Calculated properties

* Pca2_1 Hf₀.₅Zr₀.₅O₂ (011) slab in vacuum (8 cation layers), polar axis c, Hf and Zr in alternate planes, with 1 × (O replaced by N on the positive face and H⁺ added on the negative face) per 37 Å² cell: r2SCAN+rVV10 (remark: not checked against measurements) mean bond distance from O to its 2 nearest-neighbor cations at the surface the polarization points toward 2.00 Å, average Bader charge on O atoms bonded to 2 cations at the positively polarized surface -1.27 e, mean bond distance from O to its 3 nearest-neighbor cations at the surface the polarization points toward 2.13 Å, average Bader charge on O atoms bonded to 3 cations at the positively polarized surface -1.32 e
* vacuum-separated ZrO₂ (010) slab containing 6 cation layers and constructed from the monoclinic structure (space group P21/c), both in-plane lattice parameters strained by +3%, bare faces: r2SCAN+rVV10 (remark: not checked against measurements) mean surface M–(μ_2-O) bond distance 2.01 Å, average Bader charge on surface O atoms bonded to 2 cations -1.25 e, mean surface M–(μ_4-O) bond distance 2.29 Å, average Bader charge on surface O atoms bonded to 4 cations -1.38 e
* substrate-free ultrathin HfO₂ film (polar orthorhombic Pmn21 parent phase, (110) orientation, 5 cation layers), pristine surface, indexed using lattice parameters 3.4, 5.1 and 3.8 Å: r2SCAN+rVV10 (remark: not checked against measurements) mean surface M–(μ_2-O) bond distance 2.03 Å, average Bader charge on surface O atoms bonded to 2 cations -1.29 e, mean surface M–(μ_3-O) bond distance 2.14 Å, average Bader charge on surface O atoms bonded to 3 cations -1.33 e, mean surface M–(μ_4-O) bond distance 2.19 Å, average Bader charge on surface O atoms bonded to 4 cations -1.34 e